Calculated properties

HfSnO3 (space group P21/c) was studied in HSE06 hybrid DFT, where its magnetic moment equals 0.00 μB per atom. NaLiY2C2 (space group I4/mmm) was studied in r2SCAN meta-GGA, where its formation energy equals 0.03 eV per atom. Within r2SCAN+rVV10, LuSb3Se6 (space group P21/c, #14) is found to have a density of 5.98 g/cm³, an energy above competing phases of 30 meV/atom and a cohesive energy of 3.63 eV/atom. The (010) facet of CuO$_2$ (copper dioxide) (space group Pnnm) was studied in r2SCAN+U+rVV10, where its ionization energy equals 5.91 eV. Within r2SCAN (on a learned potential's structures, which DFT didn't relax again where its forces were small, with any size correction from that potential's own relaxations), LiNbO3-type magnesium metastannate (ion: Cu, by: interstitial, directions: 1) is found to have a migration barrier for interstitial Cu along the easiest path of 0.88 eV. Within r2SCAN meta-GGA, a (100)-oriented Nb$_3$NdO$_9$ surface (space group Pna2$_1$) is found to have a surface energy of 1.16 J/m². Within HSE06 hybrid DFT, HgZnGe2P4 (space group I-42m) is found to have a calculated least direct gap of 0.59 eV, a calculated band gap with spin-orbit coupling of 0.56 eV, a density of 5.24 g/cm³ and an energy above competing phases of 53 meV/atom. Within r2SCAN meta-GGA, the (10-1) surface of K4PtO5 (space group C2) is found to have a surface energy of 0.37 J/m². Within DD-r2SCANH with spin-orbit coupling, Mg$_7$O$_{10}$Zn$_3$ (space group Pmmn) is found to have a calculated band gap of 6.12 eV. Experimentally, Cu2S (orthorhombic) has a formation enthalpy of -79.5 kJ/mol (298 K). cubic cuprous sulfide was studied in r2SCAN meta-GGA, where its formation energy equals -0.12 eV per atom. Within r2SCAN meta-GGA, Ba$_4$CuNb$_4$O$_{20}$RbTa$_2$ (space group Pm) is found to have a density of 5.90 g/cm³ and a cohesive energy of 6.46 eV/atom. Within r2SCAN meta-GGA, a (2$\bar{1}$$\bar{1}$2)-oriented C$_3$CaO$_6$Ti$_6$ surface (space group P$\bar{3}$1m) is found to have a surface energy of 1.10 J/m². Within r2SCAN+rVV10, IrNiSn$_2$ (space group Pnnm) is found to have a calculated band gap of 0.00 eV. A neutral vacancy on the N sublattice in Li$_{13}$N$_{12}$Zn$_{11}$ (space group P1) was studied in DFT (PBEsol), where its change of the net moment by a vacancy equals 0.00 μB. Within r2SCAN+rVV10, Ba3Ca2As3 (space group P63/mcm) is found to have a bulk modulus of 37 GPa. BeS$_2$Zn (space group P4$_1$2$_1$2) was studied in r2SCAN+rVV10, where its density equals 3.30 g/cm³, its energy above competing phases equals 72 meV/atom and its cohesive energy equals 3.96 eV/atom. Hf8InSi8Sb4Te4 (space group Cmmm) was studied in r2SCAN+rVV10, where its bulk modulus equals 62 GPa. Within r2SCAN meta-GGA, Fe13Ga3 (space group Amm2) is found to have a magnetic moment of 2.11 μB per atom. The (2-1-12) surface of CeGeAsO6 (space group P312) was studied in r2SCAN meta-GGA, where its surface energy equals 1.06 J/m². Ruddlesden–Popper Al$_2$Nd$_2$O$_7$Sr was studied in HSE06 hybrid DFT, where its density equals 6.45 g/cm³ and its energy above competing phases equals -10 meV/atom. When CdSiP2 (I-42d) is measured, the band gap is 2.2 eV (chalcopyrite, 298 K). Within HSE06 with spin-orbit coupling, cadmium silicon diphosphide chalcopyrite is found to have a calculated band gap of 2.00 eV. Cl$_6$PtTi (space group Fdd2) was studied in r2SCAN+U, where its bulk modulus equals 5 GPa. Within r2SCAN meta-GGA, Ga$_3$Ge$_4$Ni$_4$ (space group R3m) is found to have a density of 7.67 g/cm³, a cohesive energy of 4.11 eV/atom and a states at Fermi level of 0.301 per eV per atom. Within HSE06 hybrid DFT, As$_6$Cu$_5$RhSr$_6$ (space group P$\bar{6}$2m) is found to have a magnetic moment of 0.00 μB per atom.